Simulation summary

crystal, system, functional, result
the first transition state in the aqueous oxidation of the Si-Ge bond of SiH2(GeH3)-GeH3 (a cluster model of SiGe) by H2O2, "2 further explicit waters, etchant at 1 mol/L, multistep oxidation; at this point: Si-O forms and 2 H transfers", ωB97M-V/SMD//B3LYP-D4, WBI(Si–Ge_leaving) 0.75; net atomic charge of the silicon centre from intrinsic atomic orbitals 0.57 e; leaving Ge atom charge (IAO) 0.01 e; WBI of the forming Si–O bond 0.36
"second transition state in the aqueous oxidation of the Si-Ge bond of Si(OH)-Ge at a corner of a ten-atom cage cut from silicon and capped with H, as on a (111) face, with Si elsewhere (a cluster model of SiGe) by H2O2", "3 further explicit waters, etchant at 1 mol/L, multistep oxidation; at this point: H transfer", ωB97M-V/SMD//B3LYP-D4, WBI(Si–Ge_leaving) 0.64; net atomic charge of the silicon centre from intrinsic atomic orbitals 0.81 e; leaving Ge atom charge (IAO) -0.16 e
second intermediate in the cleavage of the Si–Ge bond of the SiGe cluster model SiH(GeH₃)₂-GeH₃ by NH₂O⁻ in aqueous solution, "3 further explicit waters, etchant at 1 mol/L, associative path; at this point: with the bond broken and a new group on the center", ωB97M-V/SMD//B3LYP-D4, WBI(Si–Ge_leaving) 0.22; net atomic charge of the silicon centre from intrinsic atomic orbitals 0.67 e; leaving Ge atom charge (IAO) -0.33 e; Wiberg bond index of the newly formed Si–O bond 0.61